Computed values

Formula	Case	Functional	Remark	Wavenumber of the stiffest harmonic H mode [cm⁻¹]	Bader atomic charge of H [e]
one H atom captured in an O vacancy in a-InSnZnO_x (In:Sn:Zn = 1:1:1)	charge +1, with H bonded to Sn at 1.81 Å, and 2.56 Å from the nearest O	r2SCAN meta-GGA	a learned potential made the glass; this method's wavenumbers just missed their lab check	1519	-0.46